Calculated properties

According to scalar-relativistic r2SCAN, the isolated neutral Lu–Ta diatomic system (Ta → Lu (at rest), vs. E_lab, classical scattering on the repulsive part of V(r), lowest state found) (remark: not checked against measurements) has a nuclear stopping power per unit atomic number density at 203 eV of 509 eV Å², a nuclear stopping power per unit atomic number density at 610 eV of 1030 eV Å², a nuclear stopping power per unit atomic number density at 2034 eV of 2100 eV Å² and a nuclear stopping power per unit atomic number density at 6103 eV of 3760 eV Å².
At the binary-encounter-Bethe (BEB) theory on G0W0 levels//ωB97X-D3(BJ) level, gaseous TaF5(PMe3) (name: pentafluoro(trimethylphosphine)tantalum) (remark: not checked against measurements) shows a total electron ionization (EI) cross-section maximum of 21.7 Å² and an electron energy at the ionization cross section maximum of 92 eV.
At the optB86b-vdW level, parallel bilayer MoSi2N4 sliding AbBcBbA BcCaCcB → AbBcBbA CaAbAaC (sites lettered from the bottom, anions in capitals) (with +4% biaxial strain applied, stacking notation starts at the bottom, capitals mark anions) (remark: not checked against measurements; this method probably binds layers somewhat too strongly) shows a layer-layer binding energy of 27.08 meV/Å², an E_barrier for interlayer sliding of 16.28 meV per unit cell and an interlayer slip barrier per unit interface area of 2.063 meV/Å².
At the G0W0@ωB97X-D3(BJ)//ωB97X-D3(BJ) level, gaseous TaClBr2 (name: dibromochlorotantalum) (remark: not checked against measurements; a ground state's spin is unsure) shows an IE of occupied level 7, numbered from the top with degenerate levels merged of 12.2 eV, an IE of occupied level 8, numbered from the top with degenerate levels merged of 12.7 eV, an IE of occupied level 9, numbered from the top with degenerate levels merged of 13.1 eV, an IE of occupied level 10, numbered from the top with degenerate levels merged of 14.3 eV, an IE of occupied level 11, numbered from the top with degenerate levels merged of 23.9 eV and an IE of occupied level 12, numbered from the top with degenerate levels merged of 25.4 eV.
At the DFT (r2SCAN) level, an O atom (bonded to 1 Ga and 3 Zn; 2.95 Å from the defect) at interstitial H (charge -1; as H on metal; nearest metals Zn at 1.7 Å, Zn at 2.0 Å, Zn at 2.4 Å, Zn at 2.5 Å and Zn at 2.9 Å) in a-GaZnO (Ga:Zn = 1:5) (remark: such values missed their lab check; a learned potential made the glass; usually not the lowest form at this charge) shows a nuclear quadrupole coupling constant C_Q of ¹⁷O of -2.86 MHz and an asymmetry parameter of the nuclear quadrupole interaction of 0.46.
According to r2SCAN+rVV10, Al,P-codoped polar orthorhombic HfO2 (Pca2₁) with 3.12% Al and 3.12% P on the cation sites (no applied stress, one quasirandom Hf30AlPO64 supercell, lowest-energy route found for polarity inversion of 32 f.u., path unconstrained) (remark: not checked against measurements; a more distorted form of the stress-free polar phase is lower) has a ferroelectric switching energy barrier of 33.1 meV per formula unit.
According to HSE06 ΔSCF on r2SCAN geometries, a Zn atom (neighbours O at 1.98, 2.00 and 2.03 Å; H at 1.59 Å; nearest metal Zn at 2.92 Å; 1.59 Å from the defect) at an O vacancy holding one H (charge -1; as H on metal; the missing O was bonded to 1 In and 3 Zn; nearest metals In at 1.7 Å, Zn at 1.9 Å, Zn at 2.0 Å, Zn at 2.2 Å and Zn at 3.1 Å) in a-InZnO (In:Zn = 1:3) (remark: not checked against measurements; a learned potential made the glass; it may ionize in a larger cell; metals trap two of the electrons, and in HSE06 such forms are almost never as stable as charge +1; without the cell's charged background, about 0.2 eV higher per unit of positive charge) has a Zn 2p BE shift vs. mean Zn BE of the defect-free film of 0.14 eV.
According to rev-vdW-DF2 with HSE06 band edges, interstitial Mn in InAlP2 in P-4m2 (with the pure elements as reservoirs) (remark: a lower state may be missing; not checked against measurements) has a formation energy with the Fermi level at midgap of 1.85 eV and a lowest-formation-energy charge state at midgap of 1 e.
According to r2SCAN+rVV10 on rev-vdW-DF2 geometries, an ordered monolayer of the amine C10H6F17N (R-NH2 → RNH2*, R = 1H,1H,2H,2H-perfluorodecyl) on clean monoclinic ZrO2(001) (coverage 2.48 molecules nm⁻², 2 per surface cell) (remark: this kind of calculation missed its lab check; such changes were mostly too negative; the surface may rebuild to a lower form; includes a rearrangement of the surface) has a ΔWF upon coating (vacuum-level offset, band bending not included) of -0.78 eV.
According to rev-vdW-DF2, the reaction SiCH3* → CH3* + Si* on Si-terminated HfSi(210) (axes b < c < a) (remark: this method missed its lab check) has an ETS − EIS, with the adsorbed reactant as initial state of 0.69 eV.
According to r2SCAN+rVV10, one H2O molecule in amorphous MgAl2O4 (remark: not checked against measurements; a learned potential made the glass; for the intact gas, which may also react with the glass; may be too low, as a cell with no path isn't counted; in some cells the gas reacts beyond the saddle) has a median activation energy of permeability for 2 model cells (peak of the lowest-barrier path across the glass, gas-phase reference) of 2.19 eV, an E_top − E_gas for permeation, ZPE included (highest point of the easiest path through the glass above the free-gas level, 2-cell median) of 2.30 eV, a median percolation barrier for diffusion through 2 glass cells, each measured from its deepest site of 2.59 eV and an E_diff incl. ZPE (top of easiest path through the glass vs. lowest site, median of 2 cells) of 2.57 eV.
At the hybrid DFT (HSE06) level, a Pd interstitial (Pd_i) in α-O2Te (using elemental reference phases for the atomic chemical potentials) (remark: a lower state may be missing; a hybrid suits this metal reservoir poorly; not checked against measurements) shows a formation energy with the Fermi level at midgap of 2.31 eV, a lowest-formation-energy charge state at midgap of 1 e, a formation energy at the VBM for charge state +4 of -1.98 eV, a formation energy at the VBM for charge state +2 of -1.61 eV, a formation energy at the VBM for charge state +1 of 0.21 eV and a formation energy at the VBM for charge state 0 of 2.38 eV.
According to HSE06 on r2SCAN geometries, a Zn atom (bonded to 4 O; 3.90 Å from the defect) at an O vacancy (charge +2; the missing O was bonded to 4 Zn; nearest metals Zn at 2.1 Å, Zn at 2.6 Å, Zn at 2.8 Å, Zn at 2.9 Å and Ga at 3.5 Å) in amorphous In-Ga-Zn-O (In:Ga:Zn = 1:3:6) (remark: such values missed their lab check; a learned potential made the glass) has a C_Q(⁶⁷Zn) of 27.6 MHz.
At the r2SCAN+rVV10//rev-vdW-DF2 level, the reaction TiF4(g) + 7/3 (CH3)2NNH2(g) → TiN(s) + 7/3 CH3NCH2(g) + 1/6 N2(g) + NH3(g) + 4 HF(g) (remark: this method missed its lab check, putting depositions too far uphill) shows a ΔE_rxn (electronic) of 2.59 eV, a free energy change of the reaction at 200 °C, 1 bar of each gas of -0.63 eV, a free energy change of the reaction at 300 °C, 1 bar of each gas of -1.22 eV and a free energy change of the reaction at 400 °C, 1 bar of each gas of -1.81 eV.
According to rev-vdW-DF2, Ir(hfac)(CO)2 adsorbed on Ir(111) precovered with 23.0 B per nm² (1.61 nm² cell, hfac: hexafluoroacetylacetonate) (remark: this method missed its lab check on clean surfaces; the surface itself rearranges; the layer rearranges into a higher form than its reference, and a lower one may exist; the layer has a lower arrangement that the search missed; the search may have missed a lower arrangement of the layer) has an E_ads (negative if bound) of -3.79 eV and a coverage-induced change in adsorption energy from the clean surface (positive if weaker) of -0.94 eV.
At the r2SCAN+rVV10 level, the ZrSSe/ZrSe2 heterobilayer (ZrSSe on top, Se-Zr-S from the bottom) with the top layer slid 5/6 of the long cell diagonal from AbC CaB stacking (stacking written bottom to top (capitals = anions), both layers on one strained lattice, AbC AbC at 1/3) (remark: not checked against measurements) shows an interlayer sliding energy measured from the AbC AbC registry of 59.04 meV per unit cell, a vdW gap d_vdW (atomic plane to atomic plane) of 3.478 Å and a potential step ΔV (upper minus lower vacuum) of 87.8 mV.